Calculated properties

compound & system & theory & remark & isotropic ¹⁷O hyperfine coupling a [MHz] & axial ¹⁷O hyperfine coupling b (A∥ = a + 2b) [MHz] \\
\hline
baddeleyite-type hafnium dioxide & S–Sc complex (S(O)–Sc(Hf)), charge 0, spin 1/2, on the O site with 3 Hf at a mean 2.08 Å, about C1 symmetry, nucleus: O with 4 Hf at 2.15 to 2.26 Å, 2.84 Å from the atom with the most spin & r²SCAN on HSE06 geometries & this charge is never the stable one; in a test radical the isotropic part was over 25% off the all-electron value & -18.6 & -7.56 \\